A Mg-for-Al substitution next to an Y-for-Al substitution in 2H-AlN (charge +1, spin 1, about C1 symmetry) was studied in DD-PBE0 on HSE06 geometries, where its integrated spin density summed over all Al sites equals -0.01 electrons, its integrated spin density summed over all Mg sites equals 0.03 electrons, its integrated spin density summed over all N sites equals 1.92 electrons and its integrated spin density summed over all Y sites equals 0.05 electrons.

A Hf-for-Al substitution next to an Al vacancy in corundum (Al2O3) (charge -1, spin 1/2, about C1 symmetry) was studied in r²SCAN on HSE06 geometries, where its integrated spin density summed over all Al sites equals -0.02 electrons, its integrated spin density summed over all Hf sites equals 0.00 electrons and its integrated spin density summed over all O sites equals 1.02 electrons.